Calculated properties

Task: estimate the r2SCAN-D4/SMD//B3LYP-D4 result for the H₃PO₄-aided breaking of the Si-Si bond by H2O under aqueous conditions in silicon modeled as the cluster Si(SiH₃)₃-SiH₃ (associative attack at 1 molar etchant, with 3 more water molecules included explicitly) (remark: this method missed its lab check; the change with temperature is unreliable).
Answer: log10 of the Eyring rate constant per bond (s⁻¹) at 80 °C and 1 M etchant -13.1 and log10 of the Eyring rate constant per bond (s⁻¹) at 160 °C and 1 M etchant -10.0

Task: estimate the PBE0-D3(BJ)/SMD//B3LYP-D4 result for the aqueous reaction in which F⁻ breaks the Ge-Ge bond of the Ge model cluster Ge(GeH₃)(OH)F-GeH₃ (associative attack at 1 molar etchant, with 3 more water molecules included explicitly) (remark: this method missed its lab check; the change with temperature is unreliable; ωB97M-V's barriers for Ge and SiGe are far above those from measured etch rates).
Answer: log10 of the Eyring rate constant per bond (s⁻¹) at 80 °C and 1 M etchant -8.4

Task: estimate the r2SCAN-D4/SMD//B3LYP-D4 result for the aqueous cleavage of the Si-Sb bond of SiH2(OH)-SbH2 (a cluster model of antimony-doped silicon) by HF with H3O⁺ (3 further explicit waters, etchant at 1 mol/L, its parts already together, associative path) (remark: this method missed its lab check; the change with temperature is unreliable).
Answer: log₁₀(k_TST/s⁻¹) per bond (80 °C, [preassociated etchant] = 1 M) -0.1

Q: What does r2SCAN-D4/SMD//B3LYP-D4 give for Ge–Si bond oxidation in GeH₂(SiH₃)-SiH₃ (SiGe model cluster) by aqueous HO₂⁻ (4 extra explicit H2O, [etchant] = 1 M, multistep oxidation pathway) (remark: this method missed its lab check; the change with temperature is unreliable; ωB97M-V's barriers for Ge and SiGe are far above those from measured etch rates)?
A: The log10 of the Eyring rate constant per bond (s⁻¹) at 80 °C and 1 M etchant is 4.8.

Q: What does LC-ωPBE-D3(BJ)/SMD//B3LYP-D4 give for the Zn-Te hydrolysis step in acidic wet etching of ZnTe (modeled by the Zn(OH)(H₂O)₂-TeH cluster) with aqueous H₃O⁺ (1 M etchant, +3 explicit H2O, hydrolytic cleavage) (remark: this method missed its lab check; the change with temperature is unreliable; the metal has fewer neighbors than in many solids, so may react far more easily than its film; the metal may hold too few waters; ωB97M-V's barriers on metals are below measured ones)?
A: The log10 of the Eyring rate constant per bond (s⁻¹) at 80 °C and 1 M etchant is 6.4 and the log10 of the Eyring rate constant per bond (s⁻¹) at 160 °C and 1 M etchant is 7.8.

Task: estimate the LC-ωPBE-D3(BJ)/SMD//B3LYP-D4 result for the aqueous-phase reaction SiH₃-SiH₃ + HF₂⁻ (Si–Si cleavage, Si cluster model) (1 extra explicit H2O, 1 M etchant, associative mechanism) (remark: this method missed its lab check; the change with temperature is unreliable; with so few waters the barrier may be far off).
Answer: log10 of the Eyring rate constant per bond (s⁻¹) at 80 °C and 1 M etchant -4.7

Task: estimate the r2SCAN-D4/SMD//B3LYP-D4 result for the NH₃-aided breaking of the Si-Si bond by H2O under aqueous conditions in silicon modeled as the cluster SiF₃-SiH₃ (associative attack at 1 molar etchant, with 3 more water molecules included explicitly) (remark: this method missed its lab check; the change with temperature is unreliable).
Answer: log10 of the Eyring rate constant per bond (s⁻¹) at 80 °C and 1 M etchant 2.3

Task: estimate the PBE0-D3(BJ)/SMD//B3LYP-D4 result for attack by H₂PO₄⁻(aq) on the SiON model cluster Si(NH₂)₂(OH)-OSiH₃ with rupture of the Si–O bond (associative attack at 1 molar etchant, with 3 more water molecules included explicitly) (remark: this method missed its lab check; the change with temperature is unreliable; probably overstates the barrier, as another protonated group would leave first).
Answer: log10 of the Eyring rate constant per bond (s⁻¹) at 80 °C and 1 M etchant 3.6 and log10 of the Eyring rate constant per bond (s⁻¹) at 160 °C and 1 M etchant 5.4

Q: What does ωB97M-V/C-PCM//B3LYP-D4 give for the attack of OH⁻, accompanied by N(CH₃)₄⁺, that cleaves the Si–O bond of Si(OSiH₃)(OH)F-OSiH₃ (a molecular model of SiO₂) in water (3 more waters included explicitly, 1 mol dm⁻³ etchant with its components already associated, proceeds associatively) (remark: this method missed its lab check; the change with temperature is unreliable)?
A: The log₁₀(k_TST/s⁻¹) per bond (80 °C, [preassociated etchant] = 1 M) is 4.7.

Q: What does PBE0-D3(BJ)/SMD//B3LYP-D4 give for Si-N cleavage by aqueous HF/H₃PO₄ in a Si(CH₃)(NH₂)₂-NHSiH₃ cluster representing SiCN (3 more waters included explicitly, 1 mol dm⁻³ etchant with its components already associated, proceeds associatively) (remark: this method missed its lab check; the change with temperature is unreliable; probably overstates the barrier, as another protonated group would leave first; another of the molecules may react from a side branch more easily; ωB97M-V's Si-N barriers are far below those from measured etch rates)?
A: The log₁₀(k_TST/s⁻¹) per bond (80 °C, [preassociated etchant] = 1 M) is 6.4 and the log₁₀(k_TST/s⁻¹) per bond (160 °C, [preassociated etchant] = 1 M) is 7.6.

Q: What does r2SCAN-D4/SMD//B3LYP-D4 give for NH₂O⁻ attack in aqueous solution that breaks the Si–Si bond of SiH(OH)-Si on a (100)-type edge of a ten-atom silicon cage passivated with hydrogen (associative attack at 1 molar etchant, with 3 more water molecules included explicitly) (remark: this method missed its lab check; the change with temperature is unreliable)?
A: The log10 of the Eyring rate constant per bond (s⁻¹) at 80 °C and 1 M etchant is 6.8.

Task: estimate the ωB97M-V/C-PCM//B3LYP-D4 result for neutral aqueous hydrolysis of Ge(SiH₃)(OH)₂–SiH₃ (a cluster mimicking SiGe) at the Ge–Si bond (direct pathway with no adduct intermediate, in pure water, 6 extra water molecules treated explicitly) (remark: this method missed its lab check; the change with temperature is unreliable; ωB97M-V's barriers for Ge and SiGe are far above those from measured etch rates).
Answer: log₁₀(k_TST/s⁻¹) per bond (pure H₂O, 80 °C) -12.0 and log₁₀(k_TST/s⁻¹) per bond (pure H₂O, 160 °C) -9.3

Task: estimate the ωB97M-V/C-PCM//B3LYP-D4 result for the oxidative attack of Cl₂ on the Ga–As bond of the Ga(OH)₂(H₂O)–AsH₂ cluster model of GaAs in water (3 extra explicit H2O, [etchant] = 1 M, multistep oxidation pathway) (remark: this method missed its lab check; the change with temperature is unreliable; rough, as its top isn't a saddle; the metal has fewer neighbors than in many solids, so may react far more easily than its film; the metal may hold too few waters; ωB97M-V's barriers on metals are below measured ones).
Answer: log10 of the Eyring rate constant per bond (s⁻¹) at 80 °C and 1 M etchant 11.1

Q: What does r2SCAN-D4/SMD//B3LYP-D4 give for B–N bond cleavage in B(NH₂)(OH)–NHB(NH₂)₂ (cluster model of BN) by aqueous HF with H₃O⁺ (3 more waters included explicitly, 1 mol dm⁻³ etchant with its components already associated, proceeds associatively) (remark: this method missed its lab check; the change with temperature is unreliable; probably overstates the barrier, as another protonated group would leave first; rough, as its top isn't a saddle)?
A: The log₁₀(k_TST/s⁻¹) per bond (80 °C, [preassociated etchant] = 1 M) is 4.2.

Task: estimate the ωB97M-V/C-PCM//B3LYP-D4 result for the aqueous Ge(OGeH₃)(OH)₂-OGeH₃ + H₃PO₄ reaction (Ge–O cleavage, GeO₂ cluster model) (associative attack at 1 molar etchant, with 3 more water molecules included explicitly) (remark: this method missed its lab check; the change with temperature is unreliable).
Answer: log10 of the Eyring rate constant per bond (s⁻¹) at 80 °C and 1 M etchant 7.3 and log10 of the Eyring rate constant per bond (s⁻¹) at 160 °C and 1 M etchant 6.2

Task: estimate the LC-ωPBE-D3(BJ)/SMD//B3LYP-D4 result for the aqueous cleavage of the Si-N bond of Si(OH)3-NHSiH3 (a cluster model of silicon nitride) by F⁻ (4 further explicit waters, etchant at 1 mol/L, associative path) (remark: this method missed its lab check; the change with temperature is unreliable; ωB97M-V's Si-N barriers are far below those from measured etch rates).
Answer: log10 of the Eyring rate constant per bond (s⁻¹) at 80 °C and 1 M etchant 1.9

Task: estimate the LC-ωPBE-D3(BJ)/SMD//B3LYP-D4 result for Ge–Ge bond breaking in GeH(GeH₃)₂–GeH₃ by neutral HF accompanied by H₃O⁺ in aqueous medium, a molecular model of germanium (cluster + 3 explicit waters, 1 mol dm⁻³ etchant as a preassociated complex, dissociative) (remark: this method missed its lab check; the change with temperature is unreliable; ωB97M-V's barriers for Ge and SiGe are far above those from measured etch rates).
Answer: log₁₀(k_TST/s⁻¹) per bond (80 °C, [preassociated etchant] = 1 M) -14.4

Q: What does r2SCAN-D4/SMD//B3LYP-D4 give for the aqueous cleavage of the Ti-N bond of TiF3-NHTi(OH)3 (a cluster model of the oxidised surface of a nitride of Ti) by HF with H3O⁺ (3 further explicit waters, etchant at 1 mol/L, its parts already together, a path on which the metal first binds the new group) (remark: this method missed its lab check; the change with temperature is unreliable; the metal has fewer neighbors than in many solids, so may react far more easily than its film; the metal may hold too few waters; ωB97M-V's barriers on metals are below measured ones; forms with a further bridge, which can be much lower, were left out)?
A: The log₁₀(k_TST/s⁻¹) per bond (80 °C, [preassociated etchant] = 1 M) is 8.0.

Q: What does DLPNO-CCSD(T)/CBS//B3LYP-D4 plus ωB97M-V/SMD solvation give for the aqueous oxidation of the Si-P bond of SiH2(OH)-PH2 (a cluster model of phosphorus-doped silicon) by H2O2 with HF (stepwise oxidation mechanism, with 3 additional explicit waters, etchant as a preformed complex at 1 M) (remark: this method missed its lab check; the change with temperature is unreliable)?
A: The log₁₀(k_TST/s⁻¹) per bond (80 °C, [preassociated etchant] = 1 M) is -1.0.

Task: estimate the ωB97M-V/C-PCM//B3LYP-D4 result for the aqueous oxidation of the Ge-Ge bond of Ge(OGeH3)3-GeH3 (a cluster model of germanium under its native oxide) by HO2⁻ (3 further explicit waters, etchant at 1 mol/L, multistep oxidation) (remark: this method missed its lab check; the change with temperature is unreliable; probably too high, as this functional overestimates saddles with a long O-O bond; ωB97M-V's barriers for Ge and SiGe are far above those from measured etch rates).
Answer: log10 of the Eyring rate constant per bond (s⁻¹) at 80 °C and 1 M etchant 1.5

Task: estimate the PBE0-D3(BJ)/SMD//B3LYP-D4 result for the aqueous cleavage of the Si-N bond of Si(CH3)2(NH2)-NHSiH3 (a cluster model of SiCN) by F⁻ with NH4⁺ (3 further explicit waters, etchant at 1 mol/L, its parts already together, associative path) (remark: this method missed its lab check; the change with temperature is unreliable; ωB97M-V's Si-N barriers are far below those from measured etch rates).
Answer: log₁₀(k_TST/s⁻¹) per bond (80 °C, [preassociated etchant] = 1 M) 1.9

Task: estimate the PBE0-D3(BJ)/SMD//B3LYP-D4 result for the aqueous cleavage of the Si-B bond of SiF3-BH3⁻ (a cluster model of boron-doped silicon) by HF (associative attack at 1 molar etchant, with 3 more water molecules included explicitly) (remark: this method missed its lab check; the change with temperature is unreliable).
Answer: log10 of the Eyring rate constant per bond (s⁻¹) at 80 °C and 1 M etchant -6.2

Q: What does LC-ωPBE-D3(BJ)/SMD//B3LYP-D4 give for the aqueous cleavage of the Ge-Ge bond of GeH2-Ge on an edge of a ten-atom cage cut from germanium and capped with H, as on a (100) face (a cluster model of germanium) by F⁻ (3 further explicit waters, etchant at 1 mol/L, direct path with no adduct) (remark: this method missed its lab check; the change with temperature is unreliable; ωB97M-V's barriers for Ge and SiGe are far above those from measured etch rates)?
A: The log10 of the Eyring rate constant per bond (s⁻¹) at 80 °C and 1 M etchant is -14.2.

Q: What does ωB97M-V/C-PCM//B3LYP-D4 give for the aqueous cleavage of the Ge-Se bond of GeH2(OH)-SeGeH3 (a cluster model of GeSe) by acid hydrolysis with H3O⁺ (3 further explicit waters, etchant at 1 mol/L, associative path) (remark: this method missed its lab check; the change with temperature is unreliable; probably too high, as the hydronium must stay beside the bond)?
A: The log10 of the Eyring rate constant per bond (s⁻¹) at 80 °C and 1 M etchant is -7.8 and the log10 of the Eyring rate constant per bond (s⁻¹) at 160 °C and 1 M etchant is -5.9.

Q: What does DLPNO-CCSD(T)/CBS//B3LYP-D4 plus ωB97M-V/SMD solvation give for Si-H bond oxidation of Si(OH)₃-H by H₂O₂/NH₃ in water (stepwise oxidation mechanism, with 3 additional explicit waters, etchant as a preformed complex at 1 M) (remark: this method missed its lab check; the change with temperature is unreliable)?
A: The log₁₀(k_TST/s⁻¹) per bond (80 °C, [preassociated etchant] = 1 M) is -0.1.

Q: What does r2SCAN-D4/SMD//B3LYP-D4 give for the aqueous oxidation of the Si-H bond of SiH(OH)2-H by peracetic acid (3 further explicit waters, etchant at 1 mol/L, multistep oxidation) (remark: this method missed its lab check; the change with temperature is unreliable)?
A: The log10 of the Eyring rate constant per bond (s⁻¹) at 80 °C and 1 M etchant is 3.3.

Q: What does LC-ωPBE-D3(BJ)/SMD//B3LYP-D4 give for the aqueous cleavage of the Si-O bond of Si(OH)-O at a corner of the cage Si4O6, whose other corners bear H (a cluster model of SiO2) by water (helped by H3PO4) (associative attack at 1 molar etchant, with 3 more water molecules included explicitly) (remark: this method missed its lab check; the change with temperature is unreliable)?
A: The log10 of the Eyring rate constant per bond (s⁻¹) at 80 °C and 1 M etchant is 2.9 and the log10 of the Eyring rate constant per bond (s⁻¹) at 160 °C and 1 M etchant is 2.8.

Task: estimate the r2SCAN-D4/SMD//B3LYP-D4 result for OH⁻-mediated Ge–Si bond scission in the SiGe model cluster GeH₂(SiH₃)-SiH₃ in water (explicit solvation by 2 extra waters, 1 molar etchant, direct channel, not via an adduct) (remark: this method missed its lab check; the change with temperature is unreliable; ωB97M-V's barriers for Ge and SiGe are far above those from measured etch rates).
Answer: log10 of the Eyring rate constant per bond (s⁻¹) at 80 °C and 1 M etchant -3.6

Q: What does r2SCAN-D4/SMD//B3LYP-D4 give for the oxidation by H₂O₂(aq) combined with H₃O⁺ of the germanium-silicon bond in the GeH₂(SiH₃)-SiH₃ cluster used to model SiGe (one-step oxidation mechanism, with 3 additional explicit waters, etchant as a preformed complex at 1 M) (remark: this method missed its lab check; the change with temperature is unreliable; another saddle is lower in this method; ωB97M-V's barriers for Ge and SiGe are far above those from measured etch rates)?
A: The log₁₀(k_TST/s⁻¹) per bond (80 °C, [preassociated etchant] = 1 M) is -3.1.

Task: estimate the LC-ωPBE-D3(BJ)/SMD//B3LYP-D4 result for the cleavage by HF with HCl of the Si–O bond of Si(NH₂)(OH)₂–OSiH₃, a silicon oxynitride cluster, in aqueous medium (3 more waters included explicitly, 1 mol dm⁻³ etchant with its components already associated, proceeds associatively) (remark: this method missed its lab check; the change with temperature is unreliable; probably overstates the barrier, as another protonated group would leave first).
Answer: log₁₀(k_TST/s⁻¹) per bond (80 °C, [preassociated etchant] = 1 M) 6.7

Task: estimate the r2SCAN-D4/SMD//B3LYP-D4 result for Ge–Ge bond scission in GeH(GeH₃)(OH)-GeH₃ (Ge cluster model) by aqueous OH⁻ in the presence of N(CH₃)₄⁺ (3 more waters included explicitly, 1 mol dm⁻³ etchant with its components already associated, proceeds associatively) (remark: this method missed its lab check; the change with temperature is unreliable; ωB97M-V's barriers for Ge and SiGe are far above those from measured etch rates).
Answer: log₁₀(k_TST/s⁻¹) per bond (80 °C, [preassociated etchant] = 1 M) 1.4

Q: What does ωB97M-V/C-PCM//B3LYP-D4 give for the Zr-O bond-breaking step in the wet etch of Zr(OSiH₃)₂(OH)-OSiH₃ (cluster model of Zr silicate) by aqueous HF with H₃O⁺ (route starting with metal binding of the new group, in 1 M pre-associated etchant with 3 extra explicit solvent waters) (remark: this method missed its lab check; the change with temperature is unreliable; the metal has fewer neighbors than in many solids, so may react far more easily than its film; the metal may hold too few waters; ωB97M-V's barriers on metals are below measured ones; forms with a further bridge, which can be much lower, were left out)?
A: The log₁₀(k_TST/s⁻¹) per bond (80 °C, [preassociated etchant] = 1 M) is 8.6.